Computed values

PET-OMAD-S (machine-learned potential) run on CGeSi2 [#156], +2% biaxial strain in the (10-10) plane finished: energy relative to the unstrained cell = 8.492 meV/atom, mean in-plane stress, positive in tension = 4.466 GPa
MACE-MPA-0 (machine-learned potential) run on La5O9Y [#156], +1.5% biaxial strain in the (11-20) plane, other dimensions held finished: energy relative to the unstrained cell = 4.936 meV/atom, mean in-plane stress, positive in tension = 3.188 GPa
PET-MAD-S 1.6 (machine-learned potential) run on WGeSi [I4mm], +3% biaxial strain in the (001) plane, other dimensions held finished: energy relative to the unstrained cell = 33.58 meV/atom, mean in-plane stress, positive in tension = 11.81 GPa
DFT (LDA) run on CuBiSCl2 [Cmcm], +2% uniaxial strain along [100] finished: energy relative to the unstrained cell = 1.097 meV/atom, uniaxial stress, positive in tension = 0.865 GPa
AM05 run on Ag3Sb [#187], +2% biaxial strain in the (0001) plane, other dimensions held finished: energy relative to the unstrained cell = 8.493 meV/atom, mean in-plane stress, positive in tension = 3.390 GPa
DFT (r2SCAN) run on MoO9W2 [#65], +3% uniaxial strain along [001] finished: energy relative to the unstrained cell = 22.12 meV/atom, uniaxial stress, positive in tension = 15.11 GPa
PET-OMAD-S+D3(BJ) (machine-learned potential) run on Al2Ga3InN6 [#156], -2.25% biaxial strain in the (0001) plane, other dimensions held finished: energy relative to the unstrained cell = 16.88 meV/atom, mean in-plane stress, positive in tension = -10.95 GPa
PET-OMat-S (machine-learned potential) run on Mn2HgCd [Fm-3m], -1.2% uniaxial strain along [111] finished: energy relative to the unstrained cell = 1.165 meV/atom, uniaxial stress, positive in tension = -1.731 GPa
DFT (PBE) run on FeSi-type CoSi, +0.5% biaxial strain in the (111) plane finished: energy relative to the unstrained cell = 0.635 meV/atom, mean in-plane stress, positive in tension = 2.027 GPa
DFT (PBEsol) run on MgZnSn2O6 [Pm], +1.5% uniaxial strain along [010] finished: energy relative to the unstrained cell = 0.616 meV/atom, uniaxial stress, positive in tension = 1.233 GPa
PET-OMat-S (machine-learned potential) run on Co2IrRu [#12], -1.6% uniaxial strain along [010] finished: energy relative to the unstrained cell = 4.062 meV/atom, uniaxial stress, positive in tension = -6.569 GPa
GFN1-xTB (tight binding) run on Al2As2GaP [#8], +2.4% uniaxial strain along [100] finished: energy relative to the unstrained cell = 3.962 meV/atom, uniaxial stress, positive in tension = 2.379 GPa
PET-MAD-S 1.6 (machine-learned potential) run on shandite-type In2Ni3S2, +3% uniaxial strain along [0001] finished: energy relative to the unstrained cell = 5.204 meV/atom, uniaxial stress, positive in tension = 3.340 GPa
PET-MAD-S 1.6 (machine-learned potential) run on orthorhombic CMo2, -3% uniaxial strain along [100] finished: energy relative to the unstrained cell = 7.353 meV/atom, uniaxial stress, positive in tension = -6.710 GPa
DFT (PBE) run on Cd2S3Zn [#119], +3% biaxial strain in the (001) plane, other dimensions held finished: energy relative to the unstrained cell = 14.73 meV/atom, mean in-plane stress, positive in tension = 3.277 GPa
DFT (r2SCAN) run on tetragonal As2BaNi2, +2% uniaxial strain along [001] (remark: doubtful: it includes the strain energy of another functional's geometry) finished: energy relative to the unstrained cell = -0.155 meV/atom